DFT results

tetragonal ordered W0.5Mo0.5GeSi (space group P4mm)
functional: PBE
bulk modulus: 189 GPa

Li4Ga4Si3Ge (space group P-43m)
functional: PET-OMat-S (machine-learned potential)
bulk modulus: 64 GPa

monoclinic YKSO (space group P2/m)
functional: MACE-MPA-0 (machine-learned potential)
bulk modulus: 51 GPa

monoclinic ordered ZnSn0.5Ge0.5N2 (space group Pc)
functional: PBE
bulk modulus: 144 GPa

orthorhombic InCdAg (space group Fmmm)
functional: SevenNet-l3i5 (machine-learned potential)
bulk modulus: 45 GPa

hexagonal ZrHf5 (space group P-6m2)
functional: PET-OMAD-S (machine-learned potential)
bulk modulus: 101 GPa

monoclinic ordered ScTaAl0.5Ga1.5Si2 (space group C2)
functional: PET-OMAD-S (machine-learned potential)
bulk modulus: 122 GPa

orthorhombic Ga2AlBN4 (space group Amm2)
functional: PET-MAD-S 1.6+D3(BJ) (machine-learned potential)
remark: doubtful: the cell is unstable against strain in DFT
bulk modulus: 224 GPa

monoclinic AlGaYN3 (space group Cm)
functional: PBE
bulk modulus: 155 GPa

orthorhombic SnZr2Sr3O9 (space group Cmmm)
functional: rigid-ion Morse (force field)
bulk modulus: 172 GPa

cubic ordered PbTe0.75Se0.25 (space group Pm-3m)
functional: LDA
bulk modulus: 51 GPa

trigonal ordered K0.5Na2.5Sb (space group P3m1)
functional: PET-OMAD-S (machine-learned potential)
bulk modulus: 18 GPa

cubic Sc4C3N (space group Pm-3m)
functional: MACE-MPA-0 (machine-learned potential)
bulk modulus: 154 GPa

cubic ReCrCa2O6 (space group Fm-3m)
functional: PET-OMat-S (machine-learned potential)
bulk modulus: 172 GPa

orthorhombic Ta6CN5 (space group Amm2)
functional: PBE
bulk modulus: 300 GPa

cubic PtAg3 (space group Pm-3m)
functional: r2SCAN
bulk modulus: 137 GPa

monoclinic HfSnGeSiO8 (space group P2)
functional: PBE
bulk modulus: 210 GPa

FeNi4 (space group Immm)
functional: PET-OMat-S (machine-learned potential)
bulk modulus: 181 GPa

In2Ga2TeS3 (space group R3m)
functional: MACE-MPA-0+D3(BJ) (machine-learned potential)
remark: doubtful: the cell is unstable against strain in DFT
bulk modulus: 29 GPa

trigonal GeSi3C3Sn (space group P3m1)
functional: LDA
bulk modulus: 145 GPa

trigonal ordered LaPdPtGa1.5Al1.5 (space group P-3m1)
functional: PET-MAD-S 1.6 (machine-learned potential)
bulk modulus: 103 GPa

orthorhombic Nb2HfCN2 (space group Immm)
functional: PET-OMat-S (machine-learned potential)
bulk modulus: 264 GPa

Cd4HgS5 (space group R3m)
functional: PBEsol
bulk modulus: 62 GPa

monoclinic ordered Al0.6In0.2Ga0.2P0.6As0.4 (space group Pm)
functional: MACE-MPA-0 (machine-learned potential)
bulk modulus: 82 GPa

monoclinic ordered Al1.5Ga0.5NP (space group Pm)
functional: MACE-MPA-0 (machine-learned potential)
bulk modulus: 104 GPa

cubic GaSb
functional: PBEsol
bulk modulus: 52 GPa
measured: bulk modulus = 56.35 GPa (cubic, 298 K)

triclinic ordered NbAs0.875P0.125 (space group P1)
functional: PET-OMAD-S (machine-learned potential)
bulk modulus: 158 GPa

rocksalt InSe
functional: PET-MAD-S 1.6 (machine-learned potential)
bulk modulus: 52 GPa
measured: bulk modulus = 51.2 GPa (rock-salt, high-pressure phase, equation of state extrapolated to zero pressure, powder XRD)

Ta4Nb2O15 (space group Cm)
functional: MACE-MPA-0 (machine-learned potential)
bulk modulus: 112 GPa

cubic ScCsCl3 (space group Pm-3m)
functional: PET-MAD-S 1.6 (machine-learned potential)
bulk modulus: 38 GPa

monoclinic Cu2AgNi (space group P21/m)
functional: EAM (force field)
bulk modulus: 117 GPa

monoclinic Ni7Pt (space group C2/m)
functional: PET-OMat-S (machine-learned potential)
bulk modulus: 207 GPa